Simulation summary

Task: estimate the DFT-r2SCAN result for trigonal Ba3TiSn2O9 (space group P-3m1, No. 164) (at 300 K).
Answer: cubic forces at classical thermal displacements percent of harmonic 15, four phonon percent of heat carrying phonons scattering 6 and tunnelling percent of conductivity 9

Q: What does DFT-r2SCAN give for double perovskite Sr2GdRuO6 (at 600 K)?
A: The cubic forces at classical thermal displacements percent of harmonic is 21, the four phonon percent of heat carrying phonons scattering is 18 and the tunnelling percent of conductivity is 32.